Fm3̄m SrO (100) on top of F4̄3m TiPtGe (100) | r2SCAN+rVV10 with HSE06 band edges | hole barrier from SrO into TiPtGe -3.51 eV | electron barrier from TiPtGe into SrO -0.244 eV
P63/mmc Ti(0001) on Pm-3n V3Sb(100) | r2SCAN+rVV10 | W_sep 4.29 J/m^2 | closest atomic contact across the interface 2.15 Å | Φ(Ti) − Φ(V₃Sb) 1.11 eV